Simulation summary

GGA-PBE gives a (10-10) surface slab of zirconium(III) nitride (~11 Å thick) a density of electronic states g(E) within roughly 0.2 eV on either side of the Fermi level of 0.405 states/eV per atom.